First-principles data

* zinc-blende GaP (F-43m), Si on Ga's site next to a vacancy of Ga, charge -1, spin 1/2, about C1 symmetry, nucleus: P with 3 Ga at 2.35 Å, with the most spin: DD-PBE0 on HSE06 geometries (remark: the isotropic part lacks core polarization) isotropic ³¹P hyperfine coupling a 417 MHz, axial ³¹P hyperfine coupling b (A∥ = a + 2b) 186 MHz
* zinc-blende InP (F-43m), Si on P's site, charge 0, spin 1/2, about Cs symmetry, nucleus: P with 4 In at 2.56 to 2.59 Å, 4.14 Å from the atom with the most spin, mean of 2 alike: r2SCAN on HSE06 geometries (remark: sensitive to the k-mesh; the isotropic part lacks core polarization) isotropic ³¹P hyperfine coupling a 30.4 MHz, axial ³¹P hyperfine coupling b (A∥ = a + 2b) 19.6 MHz